formula; space group; case; method; remark; isotropic component of the germanium-73 hyperfine tensor [MHz]; ⁷³Ge axial hyperfine parameter b (defined by A∥ = a + 2b) [MHz]
α-Ge; -; gallium–vacancy pair (V_Ge–Ga_Ge), at the measured lattice, charge -2, spin 1/2, about Cs symmetry, nucleus: Ge with 4 Ge at 2.45 to 2.48 Å, 4.29 Å from the atom with the most spin, mean of 2 alike; DD-PBE0 on HSE06 geometries; "probably depends on the cell's size; sensitive to the k-mesh; the isotropic part lacks core polarization"; -3.77; -1.17
argutite (GeO₂); -; yttrium dopant on a germanium site, charge 0, spin 1/2, about Cs symmetry, nucleus: Ge with 6 O at 1.88 to 1.91 Å, 4.28 Å from the atom with the most spin, mean of 2 alike; DD-PBE0 on HSE06 geometries; the isotropic part lacks core polarization; 1.31; -0.10
zinc-blende SiGe; F-43m; Fe on Si's site, an ordered alloy, charge -1, spin 5/2, about Td symmetry, nucleus: Ge with 4 Si at 2.39 to 2.40 Å, 6.06 Å from the atom with the most spin, mean of 12 alike; r²SCAN on HSE06 geometries; "the ground state is unsure; the isotropic part lacks core polarization"; -1.48; -0.23